crystal & system & functional & ¹⁴N A-tensor eigenvalue of smallest magnitude [MHz] & ¹⁴N principal hyperfine coupling constant (middle by magnitude) [MHz] & largest-magnitude principal value of the ¹⁴N hyperfine tensor [MHz] & core-polarization contribution to the ¹⁴N isotropic hyperfine coupling constant [MHz] \\
\hline
gallium mononitride & Fe atom occupying a Ga lattice site paired with the F interstitial ($\mathrm{Fe_{Ga}}$–$\mathrm{F_{i}}$), charge -1, spin 5/2, about Cs symmetry, nucleus: N with 3 Ga at 1.88 to 1.96 Å and 1 Fe at 2.06 Å, 2.06 Å from the atom with the most spin & DFT-HSE06 & 4.56 & 5.21 & 8.88 & -1.45 \\